Compound; System; Functional; Remark; Result
gas-phase dissociative electron attachment e⁻ + SnEt → Sn + C2H5⁻; -; ωB97M-V//ωB97X-D3(BJ); "not checked against measurements; an atom's spin-orbit lowering may be too small"; thermodynamic threshold energy at 0 K 2.28 eV
the aqueous cleavage of the Ge-O bond of GeCl(OH)2-OGeH3 (a cluster model of GeO2) by H3PO4; 3 further explicit waters, etchant at 1 mol/L, associative path; B3LYP-D4/C-PCM; "this method missed its lab check; rough, as its top isn't a saddle"; ΔG at 25 °C from the lower to the upper of the two points defining the ωB97M-V barrier 16.6 kJ/mol